Simulation summary

| Formula | Case | Theory | Transition-state Bader charge of the reacting Zr atom [e] | Transition-state Bader charge of the reacting F atom [e] | Transition-state Bader charge of the reacting Ga atom [e] | Transition-state Bader charge of the reacting N atom [e] |
|---|---|---|---|---|---|---|
| β-ZrF4(-111) | ligand transfer F* + Ga(NMe2)3 → NMe2* + GaF(NMe2)2, which hands NMe2 to a top Zr atom (originally bonded to 6 F), 1.80 nm² cell | r2SCAN+rVV10 | 2.74 | -0.76 | 1.80 | -1.21 |